Within r2SCAN+rVV10, (cyclopentadienyl)tris(dimethylamido)hafnium adsorbed on a full inhibitor layer of hexafluoroacetylacetone (enol) (bound by Hhfac → C5HO2F6* + ½ H2; 2.7 per nm²), less one molecule per cell, on clean copper (111) surface (cell footprint 1.48 nm²) (remark: the inhibitors move aside, over an unknown barrier) is found to have a shortest distance from the molecule's H to the surface's Cu of 1.99 Å, a height of the precursor's Hf above the undisturbed layer's top heavy atom of 0.5 Å and a net Bader charge of the adsorbed molecule of 0.16 e.